compound  space group  case  method  remark  result
ordered Hf$_{0.5}$Ti$_{0.5}$Si  Pmc2$_{1}$, #26  +1.2% uniaxial strain along [100]  optB88-vdW  -  density of states within about 0.2 eV of the Fermi level 0.267 states/eV per atom
TaSnTe4  P2/m  -  PW91  -  density of states within about 0.2 eV of the Fermi level 0.427 states/eV per atom
NbMoCo$_{4}$  F-43m, #216  -  r²SCAN  -  density of states within about 0.2 eV of the Fermi level 1.722 states/eV per atom
W6PtAl  Pm-3  -  LAK  -  density of states within about 0.2 eV of the Fermi level 0.351 states/eV per atom
TaSiC$_{2}$  P6$_{3}$mc, #186  -  vdW-DF-cx  -  density of states within about 0.2 eV of the Fermi level 0.347 states/eV per atom
ZrTi2N3  I4/mmm  -1% biaxial strain in the (001) plane  GGA-PBE  -  density of states within about 0.2 eV of the Fermi level 0.385 states/eV per atom; energy relative to the unstrained cell 4.153 meV/atom; mean in-plane stress, positive in tension -6.549 GPa
SbIn2P3  P-6m2  on the lattice of SbIn2As3  PBE+D3  doubtful  density of states within about 0.2 eV of the Fermi level 0.476 states/eV per atom
Y$_{2}$PdInGe$_{4}$  P4/mmm, #123  on the lattice of Y2PdInSn4  GGA-PBE  -  density of states within about 0.2 eV of the Fermi level 0.585 states/eV per atom